Calculated properties

- bare Ir(111), surface Ir atom (bonded to 9 Ir, and to C of the adsorbate; 0.2 Å above the adsorbate-free surface's top heavy atom; one of 2 alike) beside intact adsorbed W(CO)6, coverage 0.98 per nm²: r2SCAN on r2SCAN+rVV10 geometries (remark: at best metastable, as a reacted form is lower) Bader atomic charge q(Ir) in the electronic ground state -0.06 e, QTAIM charge of Ir in the presence of the core hole, including the hole's charge -0.20 e